- Cu2O(100) slab with 5.6 bridge-bonded OH per nm² (native Cu oxide model), MoOCl4 adsorbed, 1.43 nm² cell: HSE06-D3(BJ)//r2SCAN+rVV10 (remark: not checked against measurements; an electron probably moves on adsorption; its electronic state is in doubt) molecular E_ads, negative for exothermic adsorption -2.78 eV
- AlN(0001), with NH2 on three in four of the top Al atoms and NH3 on the rest, dicarbonyl(cyclopentadienyl)(ethyl)ruthenium adsorbed, 1.00 nm² cell: optB88-vdW//r2SCAN+rVV10 (remark: not checked against measurements; the polar slab has an unscreened field) molecular E_ads, negative for exothermic adsorption -0.75 eV
- *WI3 → *WI2 + *I over W(110): rev-vdW-DF2 (remark: this method missed its lab check; a bond is so stretched that an adsorbate may be little more than its pieces) reaction barrier measured from the adsorbed reactant 0.25 eV
- H2S adsorbed on bare α-Al2O3(1-102), coverage 0.82 per nm², reacted: split into SH (on Al) and H (on O), 1 S-H bond opened: r2SCAN+rVV10 (remark: not checked against measurements; other products may be lower) adsorption energy with surface reaction, referenced to the gas-phase molecule (exothermic negative) -1.40 eV